Simulation summary

LuNaKCsF<sub>6</sub> (I-4, tetragonal) was studied in r2SCAN+SOC, where its volume per atom equals 17 Å3/atom.